MgTiF6 (Fm-3m)
functional: DFT-PBEsol
remark: doubtful
average electron effective mass: 5.79 mₑ

Ta2NbRu (P4/mmm), -0.75% biaxial strain in the (100) plane
functional: PBEsol+DMFT
largest long-lived d-shell local moment in the paramagnetic state: 0.102 μ_B
largest instantaneous d-electron local moment: 1.707 μ_B
quasiparticle mass renormalization: 1.065

F3KPb (Pmmn, orthorhombic)
functional: DFT-HSE06
theoretical VBM–CBM gap: 5.33 eV

F6FeLa (Fm-3m, cubic)
functional: DFT-PBEsol
theoretical VBM–CBM gap: 1.47 eV

Mg4PbSeTe4 (I4/mmm, tetragonal), at p = 6 GPa
functional: DFT (LDA)
V/N: 23.8 Å^3/atom

N4NbTaTi2 (I4/mmm, tetragonal)
functional: WC
density of states N(E) averaged over approximately E_F ± 0.2 eV: 0.434 states/eV per atom

Ag2RaS4Si (I-42m, tetragonal)
functional: PET-MAD-S 1.6 (machine-learned potential)
stiffness matrix element C44: 11.57 GPa
ν_VRH: 0.374
longitudinal acoustic velocity (polycrystalline average): 3.605 km/s
transverse sound velocity v_t of the polycrystalline aggregate: 1.619 km/s
Debye temperature derived from elastic moduli: 187.9 K

AlCaCu (P4/nmm, tetragonal), lattice fixed to that of CaPtAl
functional: DFT-PBEsol
basal-plane ρ_e-ph at 300 K: 8.478 uOhm cm
c-axis ρ_e-ph at 300 K: 38.82 uOhm cm
electron-phonon coupling strength λ: 0.328
electron mean free path at 300 K: 10.61 nm